DFT results

At the r2SCAN+rVV10 level, VBSeS3 (space group P-1) shows a theoretical least direct gap of 0.27 eV.
According to r²SCAN, Au2P2Th (space group No. 164) has a density of 10.96 g/cm³, an energy above competing phases of 56 meV/atom and a cohesive energy of 4.66 eV/atom.
According to r2SCAN+rVV10, AgBi2SbO6 (space group Pc) has a density of 8.61 g/cm³, an energy above competing phases of 67 meV/atom and a cohesive energy of 4.07 eV/atom.
According to r²SCAN, the (010) surface of Cu4ZrTi2O8 (space group P2/m) (remark: may be polar) has a surface energy of 1.25 J/m2.
At the r2SCAN+rVV10 level, La4NiSb5 (space group No. 14) shows a volume of 30.6 Å³/atom.
According to r2SCAN+rVV10, CrTe4V (space group No. 62) has a formation energy of -0.44 eV/atom.
According to r2SCAN+U, Ni2O7Sr4 (space group No. 64) has a bulk modulus of 109 GPa.
According to r2SCAN+rVV10, Fe2PdSb6 (space group No. 58) has a bulk modulus of 94 GPa.
At the r²SCAN level, NbPdZn2 (space group No. 123) shows a net magnetic moment of 0.00 μB/atom.
At the r²SCAN level, BaMg2Sn (space group No. 62) shows a volume of 30.7 Å³/atom.
At the r²SCAN level, CoPdV (space group No. 107) shows a largest atomic moment of 1.63 μB, a magnetisation of 0.16 T and a size of the spin polarisation at Fermi level of 22 %.
At the r2SCAN+rVV10 level, Ag2BiF11Xe (space group No. 15) shows a shear modulus of 13 GPa and a Young's modulus of 34 GPa.
According to r2SCAN+rVV10, AsLa4O2 (space group No. 12) has a density of 6.46 g/cm³, a cohesive energy of 5.82 eV/atom and a states at Fermi level of 0.46 per eV per atom.
According to r2SCAN+rVV10, GeMo2O7 (space group No. 14) has a density of 5.86 g/cm³, an energy above competing phases of 40 meV/atom, a cohesive energy of 5.62 eV/atom and a states at Fermi level of 0.23 per eV per atom.
At the r²SCAN level, MnPd5 (space group No. 191) shows a bulk modulus of 144 GPa.
At the r2SCAN+rVV10 level, Au3Ba4Ra2Sb3 (space group No. 164) shows a formation energy of -1.06 eV/atom.
At the r²SCAN level, the (101) surface of SnTcO4 (space group I41md) (remark: may be polar) shows a surface energy of 1.44 J/m2.
At the r²SCAN level, Mo2N5Y (space group No. 60) shows a density of 4.30 g/cm³, an energy above competing phases of 153 meV/atom and a cohesive energy of 5.62 eV/atom.
According to r²SCAN, MgN4W2 (space group No. 166) has a shear modulus of 225 GPa and a Young's modulus of 543 GPa.
According to HSE06+D3, C28H26O2N8S16 (space group No. 2) has a volume of 12.8 Å³/atom.
According to r²SCAN, YVCo3 (space group P-3m1) has a volume of 15.6 Å³/atom.
At the r2SCAN+rVV10 level, P4PtSi2 (space group No. 10) shows a net magnetic moment of 0.00 μB/atom.
At the r2SCAN+rVV10 level, AsCrSe4Zr2 (space group No. 156) shows a volume of 23.1 Å³/atom.
At the r2SCAN+rVV10 level, GeP (space group Fm-3m) shows a shear modulus of 71 GPa and a Young's modulus of 172 GPa.